Computed values

ferroelectric Bi2O9SrTa2, strontium-site sodium (Na_Sr), under the most favourable growth conditions for the dopant, Δμ_Na = -2.58 eV and Δμ_Sr = -6.09 eV relative to the elemental phases; r²SCAN with HSE06 band edges (remark: not checked against measurements); formation energy (charge +1, Fermi level at VBM): 1.06 eV; formation energy (charge -1, Fermi level at VBM): 2.13 eV; formation energy with the Fermi level at midgap: 0.25 eV
theta-Al2O3 in C2/m, Ga on Al's site next to a vacancy of O, charge +1, spin 1/2, on the Al site with 4 O at a mean 1.77 Å and the O site with 3 Al at a mean 1.83 Å, about Cs symmetry, nucleus: Al with 5 O at 1.83 to 1.96 Å, 3.36 Å from the atom with the most spin, mean of 2 alike; HSE06 hybrid DFT (remark: this charge is never the stable one); ²⁷Al quadrupolar coupling constant: 8.35 MHz; EFG asymmetry (Vxx − Vyy)/Vzz: 0.43; net spin within the atom's Voronoi cell: 0.076 electrons; net s-electron spin within the atom's projector augmented-wave sphere: 0.002 electrons; p-projected spin magnetization within the atom's PAW sphere: 0.006 electrons; d-orbital spin population in the atom's PAW sphere: 0.004 electrons